We ran GGA-PBE on cubic perovskite calcium hafnium oxide (at 3 GPa) and found that its hole eff. mass (directional harmonic avg.) is 1.291 m_0. We ran GGA-PBEsol on Ti3Ni3Al2 [#6] (+1% uniaxial strain along [001]) and found that its volume per atom is 13.3 A^3/atom.